Calculated properties

With r2SCAN meta-GGA, we obtain for VCo₃Ni₄ (space group I4/mmm) (remark: doubtful) a ΔHf of -0.07 eV/atom.